Compound & Space group & System & Method & Result & measured \\
\hline
W5Ag2 & C2/m & (110) surface, 8.7 Å film & SG4 & density of states within about 0.2 eV of the Fermi level 0.716 states/eV per atom & - \\
theta-Al2O3 & - & - & DD-RSH-CAM & calculated widest gap near the Fermi level 8.876 eV; calculated gap between filled and empty levels 8.876 eV & band gap 7.4 eV (θ) \\